| formula | symmetry | case | theory | remark | result |
|---|---|---|---|---|---|
| amorphous Hf$_{2}$Si$_{2}$O$_{5}$N$_{2}$ network | - | reaction Si-O + HCl → Si-Cl + H-O of one molecule with one Si-O bond, at one 1.6 Å bond picked for a low transition state and for a low product, with the attacked Si bonded to 3 O and 1 N, and the leaving O to 1 Si and 1 Hf at an angle of 137° to the bond | r2SCAN+rVV10 | a learned potential made the glass; other bonds change too; the attacked bond doesn't fully break | zero-point correction to the reaction energy (from the free gas and the empty glass) 0.16 eV |
| amorphous In-Ga-Zn-O (In:Ga:Zn = 2:1:2) | - | Zn atom (neighbours O at 1.95, 1.97, 2.03 and 2.07 Å; nearest metal Zn at 2.88 Å; 2.66 Å from the defect) at interstitial H (charge +1; as a hydroxyl; nearest metals In at 2.6 Å, Zn at 2.7 Å, In at 2.7 Å, Ga at 2.7 Å and In at 3.0 Å) | r²SCAN | not checked against measurements; a learned potential made the glass; without the cell's charged background, about 0.2 eV higher per unit of positive charge; with the core hole its sign may differ | initial-state Zn 1s binding-energy shift (relative to its element's mean in the defect-free film) 0.53 eV; initial-state Zn 1s binding-energy shift (relative to the same atom without the defect) 0.50 eV |
| aqueous cleavage of the Si-Si bond of Si(OH)F-Si on an edge of a ten-atom cage cut from silicon and capped with H, as on a (100) face (a cluster model of silicon) by acid hydrolysis with H3O⁺ | - | extra explicit waters: 3, etchant: 1 M, mechanism: associative | r2SCAN-D4/SMD//B3LYP-D4 | this method missed its lab check; the change with temperature is unreliable; probably too high, as the hydronium must stay beside the bond | log10 of the Eyring rate per bond in s⁻¹ (80 °C, 1 mol/L of etchant) -6.3; log10 of the Eyring rate per bond in s⁻¹ (160 °C, 1 mol/L of etchant) -4.8 |
| polar orthorhombic HfO$_{2}$ | Pca2$_{1}$ | complex formed by a nitrogen-on-oxygen substitution and a zirconium-on-hafnium substitution, charge 0, spin 1/2, on the O site with 3 Hf at a mean 2.10 Å, about C1 symmetry, nucleus: O with 4 Hf at 2.12 to 2.26 Å, 2.8 Å from the atom with the most spin | HSE | the electron may be partly the host's own | isotropic ¹⁷O hyperfine coupling a -8.73 MHz; axial ¹⁷O hyperfine coupling b (A∥ = a + 2b) -4.22 MHz; quadrupole coupling eQVzz/h of ¹⁷O -1.13 MHz; field-gradient asymmetry η 0.66; net spin on the atom (in its Voronoi cell) 0.025 electrons; net s spin on the atom (in its PAW sphere) 0.001 electrons |
| gas-phase dissociative ionization e⁻ + Ga(NH2)(NHtBu)2 → Ga(NHtBu)2 + NH2⁺ + 2 e⁻ | - | - | PBE0-D3(BJ)//ωB97X-D3(BJ) | not checked against measurements | thermochemical threshold energy at 0 K 14.71 eV |
| GaInZnO$_{4}$ | R3m | manganese-on-zinc substitution, ordered structure, charge state +3, 2 unpaired electrons, phonon-carrier scattering neglected, directionally averaged | HSE06 (partly with r2SCAN force constants) + T-matrix and Boltzmann transport | the same calculation in r2SCAN missed its lab check on dopants that give free carriers; the defect's scattering is probably a little low; leaves out scattering by the defect's spin or reorientation; the real, disordered material conducts heat much less well | threshold defect concentration (lowering the lattice thermal conductivity at 300 K by 10%) 1.2e+19 cm⁻³; threshold defect concentration (lowering the lattice thermal conductivity at 300 K by 50%) 2.8e+20 cm⁻³ |
| (101) surface of α-cristobalite SiO$_{2}$ with 4.9 Q³ silanols/nm² | - | band of the symmetric C-H stretch of CH3 bonded to Si (2 modes per cell) at the reacting site after the step O-H* + SiMe3(NC4H8) → O-SiMe2(NC4H8)* + CH4, simulation cell of 1.6 nm² | r2SCAN+rVV10 | not checked against measurements; the product may have lower forms | infrared intensity (per cell, field normal to the surface) 3.1 km/mol |
| 4H-SiC | P6$_{3}$mc | nickel interstitial, 4H, q = +1, 1 unpaired spin(s), phonon–carrier scattering neglected, 1×10^20 cm⁻³ defects, averaged over directions | r2SCAN + T-matrix and Boltzmann transport | this method missed its lab check on dopants that give free carriers; the defect's scattering is probably a little low; leaves out scattering by the defect's spin or reorientation; rough, as its electronic state depends on the k-points | lattice thermal conductivity at 300 K (free paths limited by boundaries to 20 nm) 24.3 W/(m K); lattice thermal conductivity at 300 K (free paths limited by boundaries to 100 nm) 49.3 W/(m K); lattice thermal conductivity at 300 K (free paths limited by boundaries to 1000 nm) 79.4 W/(m K) |
| (110) surface of germanium with every outermost atom terminated by a single hydrogen atom | - | etch step (*Ge)(*GeH)2GeBr + H2O(g) → (*Ge)(*GeH)GeBr(OH) + *GeH2 (H2O breaking the Ge-Ge chain bond), in-plane cell area of 1.36 nm² | transition-state theory on RPBE//r2SCAN+rVV10 | r2SCAN+rVV10 missed its lab check on barriers | log10 of the rate of crossing the barrier in s⁻¹ (from the gas at 1 Torr, per free site, 25 °C) -43.5; log10 of the rate of crossing the barrier in s⁻¹ (from the gas at 1 Torr, per free site, 250 °C) -23.8; log10 of the rate of crossing the barrier in s⁻¹ (from the gas at 1 Torr, per free site, 600 °C) -13.1 |
| atomic F adsorbed on Si-terminated TaSi2(10-12) precovered with 3.9 Cl per nm² | - | 1.53 nm² cell | rev-vdW-DF2 | - | net Bader charge on the adsorbate -0.87 e; work function change on adsorption -0.10 eV; highest harmonic wavenumber of the adsorbate 595 cm-1 |
| a shorted capacitor of polar (Pca21) Hf0.5Zr0.5O2 (111) between Pt(111) electrodes | - | 6 cation planes thick, ordered alloy, fcc Pt strained to fit the film, abrupt single-domain model, polarization counted from cubic fluorite, with 1 O removed for each outermost cation at its top interface, polarized toward the top interface, at the interface that the polarization points toward | r2SCAN+rVV10 | not checked against measurements; an electrode reconstructed; the film became polar in the plane at an interface | distance from the film's outermost cations to the electrode's first plane 2.09 Å; buckling of the electrode's first plane 0.79 Å; Bader charge of the nearer half of the electrode -8.66 e/nm² |
| c-BN | - | aluminum interstitial, charge +1, defect conc. 1E20 cm-3, w/o free-carrier scattering | HSE06 (partly with r2SCAN force constants) + T-matrix and Boltzmann transport | the same calculation in r2SCAN missed its lab check on dopants that give free carriers; the defect's scattering is probably a little low; from a small supercell, whose images affect the defect strongly | mean phonon-defect scattering rate (3 THz) 4.2 ns⁻¹; mean phonon-defect scattering rate (4 THz) 22 ns⁻¹; mean phonon-defect scattering rate (6 THz) 500 ns⁻¹; mean phonon-defect scattering rate (8 THz) 310 ns⁻¹; mean phonon-defect scattering rate (12 THz) 330 ns⁻¹; mean phonon-defect scattering rate (16 THz) 240 ns⁻¹ |
| otherwise H-covered Si(001)-2×1 | - | reaction GaCl3(g) → GaCl2* + Cl* (dissociative adsorption) at the two atoms of one dimer (bare Si and bare Si), 2.36 nm² cell | HSE06-D3(BJ)//r2SCAN+rVV10 with a ωB97M-V cluster correction | not checked against measurements | adsorption energy before reaction (negative if bound) -1.76 eV |
| amorphous Ga-Zn mixed oxide with a molar Ga-to-Zn ratio of 1:1 | - | Ga atom (bonded to 4 O; to 5 O without the defect; 2.16 Å from the defect) at an O vacancy (charge 0; the missing O was bonded to 1 Ga and 3 Zn; nearest metals Zn at 1.6 Å, Zn at 1.6 Å, Zn at 1.9 Å, Ga at 2.2 Å and Ga at 3.2 Å) | r²SCAN | such values missed their lab check; a learned potential made the glass | quadrupole coupling C_Q of ⁷¹Ga 23.2 MHz; field-gradient asymmetry η 0.83 |
| CH$_{3}$NH* → CH$_{3}$* + NH* step on Al-terminated D0₂₃ ZrAl$_{3}$(110) | - | - | r2SCAN+rVV10//rev-vdW-DF2 | the same calculation in rev-vdW-DF2 missed its lab check | activation barrier from the adsorbed reactant 2.28 eV |
| V_O near the a-Al$_{2}$O$_{3}$/1L-MoS$_{2}$ interface | - | depth 6.2 Å in a-Al$_{2}$O$_{3}$ from interface 1, 3-fold Al-coordinated site, E$_{F}$ = E$_{V}$(1L-MoS$_{2}$), O$_{2}$ molecule as reference | r2SCAN+rVV10 | one site in one model; a nearby site is lower; a lower state of another sort isn't counted; includes a wider rearrangement of the stack; not converged with the cell's size; a lower structure may be missing; not checked against measurements | formation energy (charge +2) 1.87 eV |